Calculated properties

With DFT (r2SCAN), we obtain for RbTaO3 (rubidium tantalate) (Amm2) a computed band gap of 2.83 eV.
With PBE+D3(BJ), we obtain for BiSbTe2 (P3m1) (+1.2% uniaxial strain along [1-100]) a volume of 33.1 Å³/atom.
Calculations on Pb1 S1 Se1 Zn1 (R3m) with DFT-PBEsol (remark: without LO-TO splitting) yield a highest zone-center phonon of 295 cm-1.
With GFN1-xTB (tight binding), we obtain for Al3 As3 Bi1 Ga1 (R3m) a volume of 25.8 Å³/atom.